1. Eu(H2PO4)2 (space group P1): r2SCAN+rVV10 formation energy per atom -2.10 eV atom⁻¹
2. tetragonal YCoP (space group I41md): r²SCAN imaginary dielectric function ε2 (interband only) at 0.5 eV 36, imaginary dielectric function ε2 (interband only) at 0.75 eV 36, imaginary dielectric function ε2 (interband only) at 1 eV 30, imaginary dielectric function ε2 (interband only) at 1.25 eV 32, imaginary dielectric function ε2 (interband only) at 1.5 eV 24, imaginary dielectric function ε2 (interband only) at 2 eV 13
3. tetragonal CH3EuO7S (space group P41): r2SCAN+rVV10 electron effective mass for density of states calculations 18 m_e, CB effective density of states at 300 K 1.9e+21 cm⁻³, energy separation to the next conduction band of the same spin 0.00 eV, separation between Ec↑ and Ec↓ 3.92 eV, hole mass 34 m_e, DOS effective mass m*_DOS (holes) 16 m_e
4. C14 MgCo2 (space group P63/mmc): r²SCAN average imaginary part of the interband relative permittivity (800–2500 nm) 34
5. trigonal BaAgIrF6 (space group P312): HSE06 computed lowest direct bandgap 3.87 eV, computed fundamental gap including spin–orbit effects 3.36 eV, computed lowest direct energy gap with spin–orbit effects 3.42 eV
6. triclinic K4InO3 (space group P-1): r2SCAN shifted to the HSE06 gap computed optical absorption onset relative to Eg 0.09 eV, direct absorption edge (α = 10 μm⁻¹) 3.15 eV, α_direct at λ = 589 nm 0.00 per μm, ideal solar cell efficiency η (thickness L = 0.5 μm, direct absorption) 7.8 %
7. monoclinic C4H10BrNO (space group P21/c): r2SCAN+rVV10 shifted to the HSE06 gap direct absorption edge (α = 1 μm⁻¹) 6.21 eV, computed optical absorption onset relative to Eg 0.03 eV, direct absorption edge (α = 10 μm⁻¹) 6.58 eV, α_direct at λ = 589 nm 0.00 per μm, ideal solar cell efficiency η (thickness L = 0.5 μm, direct absorption) 0.0 %
8. rhombohedral Mn3Ni4Zn (space group R-3m): r²SCAN width of the hyperbolic frequency range 0.00 eV, average imaginary part of the interband relative permittivity (800–2500 nm) 15
9. orthorhombic BaSn2S5 (space group Pccn): r2SCAN+rVV10 5p orbital population per Ba atom (occupied states) 6.0, band center ε_5p − E_VBM of occupied Ba states -11.76 eV, 5s orbital population per Sn atom (occupied states) 1.2, band center ε_5s − E_VBM of occupied Sn states -7.77 eV, 5p orbital population per Sn atom (occupied states) 2.0, 3p orbital population per S atom (occupied states) 4.8
10. orthorhombic MnTh3N6 (space group Cmc21): r²SCAN computed fundamental gap including spin–orbit effects 0.00 eV
11. Rb3K2AgF6 (space group C2/m): r²SCAN mean net atomic charge of Rb from Bader analysis 0.88 e, mean net atomic charge of K from Bader analysis 0.88 e, mean net atomic charge of Ag from Bader analysis 0.73 e, mean net atomic charge of F from Bader analysis -0.85 e
12. Pt4CuGa (space group C2/m): r²SCAN mean atoms-in-molecules (AIM) basin volume for Pt 16.6 Å^3, mean atoms-in-molecules (AIM) basin volume for Cu 9.9 Å^3, mean atoms-in-molecules (AIM) basin volume for Ga 9.8 Å^3
13. rhombohedral LiIn2S3Br (space group R-3m): r²SCAN volume per atom 23.1 Å^3/atom
14. monoclinic Y2Sc (space group C2/m): r²SCAN worst-axis resistivity scaling figure of merit ρ0 × λ 72.0 ×10⁻¹⁶ Ω m²
15. orthorhombic La3Rh4As4 (space group Immm): r²SCAN ε1 at 633 nm 6.0, imaginary permittivity ε″ at 633 nm 19
16. orthorhombic CaLa2Se3 (space group Immm): r2SCAN+rVV10 minimum Ca–Se interatomic distance 2.94 angstrom, minimum La–Se interatomic distance 3.02 angstrom